compound & space group & theory & result \\
\hline
lithium hypophosphite & C2/m & r²SCAN+D4 & conduction-band density of states effective mass 1.99 mₑ; minimum energy separation to the next conduction band for states near the CBM 0.15 eV; lightest principal electron mass 0.52 mₑ; maximum directional electron effective mass 2.69 mₑ; splitting between the lowest and next conduction bands at the conduction band minimum 1.14 eV; valence-band DOS effective mass 6.40 mₑ \\
Mg2CdAs2 (magnesium cadmium arsenide) & P-3m1 & r²SCAN+rVV10 & conduction-band density of states effective mass 0.75 mₑ; lightest principal electron mass 0.17 mₑ; maximum directional electron effective mass 0.23 mₑ; splitting between the lowest and next conduction bands at the conduction band minimum 1.81 eV; valence-band DOS effective mass 1.96 mₑ; minimum eigenvalue of the hole effective-mass tensor 0.17 mₑ \\